Simulation summary

Within r2SCAN ΔSCF, an O atom (neighbours Zn at 1.96 Å (which has 4 O), In at 2.28 Å (5 O), In at 2.30 Å (6 O), In at 2.31 Å (3 O); 3.04 Å from the defect) at an O vacancy holding one H (charge -1; as H on metal; the missing O was bonded to 2 In and 1 Zn; nearest metals In at 1.4 Å, In at 2.4 Å, Zn at 2.6 Å, Ga at 3.1 Å and In at 3.7 Å) in low-density a-InGaZnO$_{4}$ model with ρ = 4.75 g·cm⁻³ (remark: not checked against measurements; a learned potential made the glass; metals trap two of the electrons, and in HSE06 such forms are almost never as stable as charge +1; without the cell's charged background, about 0.2 eV higher per unit of positive charge) is found to have an E$_{B}$(O 1s) − ⟨E$_{B}$(O 1s, defect-free film)⟩ of -0.84 eV.